| Compound | Case | measured | Method | Work function [eV] |
|---|---|---|---|---|
| rock-salt NTi | (001) face, 18.9 Å film | NTi (Fm-3m): work function 4.7 eV | DFT (PBE) | 2.9 |